Simulation summary

ωB97M-V//ωB97X-D3(BJ) run on C₂HF₃ + H⁺ + 2e⁻ channel in the electron ionization of gas-phase CHF₂CHF, parent molecule: 1,2,2-trifluoroethyl radical (remark: not checked against measurements) finished: minimum energy thermochemically required for the reaction at 0 K = 15.27 eV
HSE06 on r2SCAN geometries run on cubic ZnSe (No. 216), (111) ESF, periodic images 52 Å apart (remark: a shift away from the gap comes only from the repetition) finished: computed band gap reduction = -0.003 eV, VBM shift relative to the perfect crystal = 0.005 eV, CBM shift relative to the perfect crystal = 0.008 eV
transition-state theory with Eckart tunneling on ωB97M-V//ωB97X-D3(BJ) run on gas-phase reaction Hf(CH3)2Cp2 + SiH3NHSiH3 → Hf(N(SiH3)2)(CH3)Cp2 + CH4, second reactant: a molecular model of an imide bridge; surface modeled: silicon nitride (remark: not checked against measurements) finished: log10 of the bimolecular rate constant in cm³/(molecule·s) at 100 °C (high-pressure limit) = -25.9, log10 of the bimolecular rate constant in cm³/(molecule·s) at 200 °C (high-pressure limit) = -24.2, log10 of the bimolecular rate constant in cm³/(molecule·s) at 300 °C (high-pressure limit) = -23.0, log10 of the bimolecular rate constant in cm³/(molecule·s) at 400 °C (high-pressure limit) = -22.1
r2SCAN+rVV10 run on clean W(110), butylamine adsorbed, simulation cell cross-section 1.13 nm² finished: minimum interatomic distance between N of the adsorbed molecule and W of the substrate surface = 2.28 Å, net Bader charge on the adsorbed molecule = 0.01 e
r2SCAN+rVV10 run on halite-type Al₀.₇₅Sc₀.₂₅N with lutetium replacing 12.5% of the host cations, zero external stress, random alloy modelled by one Al₃₀Sc₁₂Lu₆N₄₈ SQS finished: Q_Bader(Al), mean = 2.52 e, Q_Bader(Sc), mean = 1.89 e, Q_Bader(Lu), mean = 1.93 e, Q_Bader(N), mean = -2.29 e
transition-state theory on optB88-vdW//r2SCAN+rVV10 run on bare TiN(100) surface, reaction Ru(dmbd)(CO)3 → Ru(CO)3* + dmbd* (Ru(dmbd)(CO)3 = tricarbonyl(2,3-dimethylbutadiene)ruthenium) at a full inhibitor layer of pyridine (bound by pyridine → C5H4N* + ½ H2; 4.5 per nm²), 1.78 nm² supercell, gas pressure 10 Pa (remark: not checked against measurements; from a constrained structure, not a true saddle; with estimated vibrations) finished: log10 of the probability of reaction per gas-surface collision at 250 °C = -59.4
B2GP-PLYP-D3(BJ)//ωB97X-D3(BJ) run on the gas-phase dissociative electron attachment e⁻ + ZrMe3 → ZrMe2 + CH3⁻ (remark: not checked against measurements; a ground state's spin is unsure) finished: minimum energy thermochemically required for the reaction at 0 K = 3.21 eV
HSE06 ΔSCF on r2SCAN geometries run on rock-salt MgO, pair made of O-site N and H in an interstitial position, charge 0, atom: O with 6 Mg at 2.02 to 2.12 Å, 3.7 Å from the defect (remark: such values missed their lab check) finished: ΔEB(O 1s) relative to the perfect crystal = 0.10 eV
binary-encounter-Bethe (BEB) theory on Hartree-Fock orbitals with an ωB97M-V threshold run on gaseous CoMe(CO), name: carbonyl(methyl)cobalt (remark: not checked against measurements; Hartree-Fock's electronic state may differ from DFT's) finished: total electron-impact ionization cross section at 70 eV = 8.34 Å², total electron-impact ionization cross section at 100 eV = 8.42 Å², total electron-impact ionization cross section at 200 eV = 7.22 Å², total electron-impact ionization cross section at 500 eV = 4.60 Å², total electron-impact ionization cross section at 1000 eV = 2.90 Å²
r2SCAN+rVV10 run on fluorinated monoclinic HfO₂(1̄11) surface at a F coverage of 18.3 nm⁻², reaction Hf* + 4 F* + 2 C2H6(g) → Hf vacancy + HfF2(C2H5)2(g) + 2 HF(g) at a top Hf atom (originally bonded to already come out onto the surface, 6.3 Å from its site, and has 6 F), surface: rebuilt, cell area: 1.31 nm² (remark: this method missed its lab check on which materials etch; the surface has many rebuilt forms, and lower ones may exist; the surface is metastable, as it has a lower form) finished: energy of the overall reaction per atom removed = 7.71 eV
r2SCAN run on amorphous In-Zn-O with In:Zn = 1:2, O atom (bonded to 4 Zn at 1.92 to 2.01 Å), defect-free, melt-quenched sample 2 (remark: such values missed their lab check; a learned potential made the glass) finished: ¹⁷O quadrupolar coupling constant C_Q = 2.23 MHz, EFG tensor asymmetry = 0.40
ωB97X-D3(BJ) run on gaseous SO(OH)2⁺, doublet, cation of: sulfurous acid finished: charge on each OH unit by Hirshfeld partitioning = 0.21 e, S partial atomic charge (Hirshfeld) = 0.69 e, Hirshfeld charge of the O atom with no attached H = -0.11 e, spin population of each OH moiety from Hirshfeld analysis = 0.14, integrated spin density on the S atom (Hirshfeld partitioning) = 0.42, Hirshfeld spin density on the oxygen bearing no hydrogen atoms = 0.30
r2SCAN+rVV10 run on amorphous SiBCN with 8% H (modelled as Si28B24N54C8H10), reaction Si-C + H2O → Si-OH + H-C of one molecule with one Si-C bond, at one 1.9 Å bond picked as typical, with the attacked Si bonded to 2 N and 2 C, and the leaving C to 2 B and 2 Si at angles of 95°, 115° and 130° to the bond (remark: not checked against measurements; the glass is a bond-switching model; this glass's gap and easiest reactions may be those of defects) finished: insertion energy of the intact molecule from the gas phase to a site beside the bond in the empty glass = -0.29 eV
HSE06 on r2SCAN+rVV10 geometries run on Sc in place of Al paired with a vacancy of N at the 180° domain wall on (21-30) in wurtzite AlN, an IDB* with a kink every 2½ cells, whose step moves those kinks, charge +1, defect at (0.333, 0.667, 0) and (0.333, 0.667, -0.5) of the non-polar parent's cell, one defect per 82 Å² of wall (remark: not checked against measurements; uncorrected for its images' field, which can attract the wall) finished: easier-direction activation barrier for a domain-wall step across the defect = 0.584 eV, ΔE‡ of the domain-wall step through the defect, harder direction = 0.627 eV, overall energy barrier for the domain wall to pass the defect, easier direction = 1.361 eV, overall migration barrier of the domain wall past the defect in the harder direction = 1.491 eV
r2SCAN on r2SCAN+rVV10 geometries run on hydrogenated amorphous silicon carbonitride (a-SiCN:H, 21 at.% H, Si₄₆N₃₂C₂₆H₂₈ cell), one CO2 molecule, most favorable site in one cell, center to nearest glass atom 2.15 Å before insertion, shortest contact after insertion 2.18 Å for O–H (remark: not checked against measurements; the glass is a bond-switching model; for the intact gas, which may also react with the glass) finished: energy of solution from the gas phase (negative if energetically favourable) = 0.05 eV
transition-state theory on HSE06-D3(BJ)//r2SCAN+rVV10 run on a-SiO₂ slab with 4.1 surface OH per nm², reaction O-H* + RuO4 → O-RuO3(OH)* at a full inhibitor layer of butylphosphonic acid (bound by BuPO3H2 + OH* → PC4H10O3* + H2O; 3.4 per nm²), less one molecule per cell,, 1.45 nm² supercell, gas pressure 10 Pa (remark: not checked against measurements; an unconfirmed saddle; one patch of a glass that a learned potential made; the product can fall back, so it assumes a further step that takes 1 s; the slab has a lower form; with estimated vibrations) finished: common logarithm of the net per-site reaction rate in s⁻¹ at 150 °C, competition from other reactions ignored = -21.5, common logarithm of the net per-site reaction rate in s⁻¹ at 250 °C, competition from other reactions ignored = -19.7, common logarithm of the net per-site reaction rate in s⁻¹ at 350 °C, competition from other reactions ignored = -18.5